Formula; Space group; System; Method; Calculated smallest direct gap [eV]
CsRbAg6Te4; C2/m; -; TPSSh; 2.931
RbTlAu2I4; #23; -; HSE06; 3.768
NS2; P-1; at 4.5 GPa; DD-r²SCANH; 2.246
CsNaCd2P2; P4mm; on the lattice of CsNaMg2P2; r²SCAN; 0.758